Simulation summary

Task: estimate the HSE result for AgAuIn2 (P-3m1) (in the PdAuIn2 lattice).
Answer: computed band gap 0.00 eV

Q: What does r2SCAN-L give for Ti2Ni2GeSi (P4mm)?
A: The computed band gap is 0.00 eV.

Task: estimate the HSE result for Ga2B2AsP3 (Pm) (in the Al2B2AsP3 lattice).
Answer: computed band gap 0.89 eV

Task: estimate the OFR2 result for Cs4Mg2Pb2As3P (Fmm2).
Answer: computed band gap 0.00 eV

Task: estimate the HSE result for LiLuC2O6 (R-3) (+1.6% uniaxial strain along [0001]).
Answer: computed band gap 6.59 eV

Q: What does r2SCAN50 give for ordered Sn0.25Ge0.75S2 (P-4)?
A: The computed band gap is 5.96 eV.

Q: What does r²SCAN give for Sc6As2PS3 (C2/m)?
A: The computed band gap is 0.00 eV.

Q: What does optB86b-vdW give for ZrV2S5Se (Cm)?
A: The computed band gap is 0.00 eV.

Task: estimate the HISS result for InVO4 (I41/a) (in the ScVO4 lattice).
Answer: computed band gap 4.10 eV

Q: What does r²SCAN give for ZnGeO3 (Amm2) (+1.6% uniaxial strain along [010])?
A: The computed band gap is 2.05 eV.

Task: estimate the HSE result for ordered KI1.5Br0.5 (C2/m).
Answer: computed band gap 2.85 eV

Task: estimate the r²SCAN result for Sc2Mn3Fe (R-3m).
Answer: computed band gap 0.00 eV

Task: estimate the LDA result for 1T-NbSe2 (-0.75% strain applied along the [1-100] axis).
Answer: computed band gap 0.00 eV
In experiments on unstrained NbSe2 (2H, P63/mmc), the band gap is 0 eV (a metal, no gap).

Task: estimate the GGA-PBEsol result for Cs2SnH6 (Fm-3m).
Answer: computed band gap 1.60 eV

Q: What does HSE give for Al4SbPBi2 (I-4)?
A: The computed band gap is 1.22 eV.

Task: estimate the GGA-PBEsol result for Pb2Cd2S3Se (R-3m).
Answer: computed band gap 0.47 eV